Calculated properties

Q: What does r²SCAN give for MgTiZn [P4/nmm]?
A: The modulus of rigidity is 41.8 GPa, the Young's modulus E is 103 GPa, the Poisson coefficient is 0.23, the density is 4.30 g/cc, the bulk modulus is 63.4 GPa and the elastic anisotropy (universal index) is 1.7.